Simulation summary

Compound & Case & Functional & Remark & Result \\
\hline
tetragonal (P42/nmc) ZrO2 with La on 18.8% of the cation sites and compensating vacancies on 4.69% of the O sites & stress-free, one quasi-random Zr26La6O61 cell & r2SCAN+rVV10 & the tetragonal cell is distorted, and is tetragonal only on average; nearer to cubic than to tetragonal & volume per cation site 35.42 Å³ \\
reaction Ru(PhEt)(chd)* → Ru(cyclo[CH2CHCHCHCHCH])(PhEt)* + H* on Ru(0001) precovered with 5.0 O per nm² & 1.59 nm² cell, PhEt: ethylbenzene, chd: 1,3-cyclohexadiene & rev-vdW-DF2 & - & C-H distance in the transition state (breaking bond) 1.63 Å; magnitude of the transition state's imaginary frequency (rigid slab) 829 cm-1; net Bader charge on the adsorbate in the transition state 0.07 e; zero-point correction to the forward barrier -0.14 eV \\